First-principles data

tetragonal Ag$_{2}$ScSi$_{2}$ (#139) | r2SCAN | elastic constant C33 186.7 GPa | elastic constant C44 48.80 GPa | Poisson's ratio (Hill average) 0.326 | longitudinal speed of sound in a polycrystal 5.260 km/s | transverse speed of sound in a polycrystal 2.671 km/s | elastic Debye temperature 343.8 K
tetragonal In$_{2}$LiAgSe$_{4}$ (#82) | HSE06 | calculated band gap 1.80 eV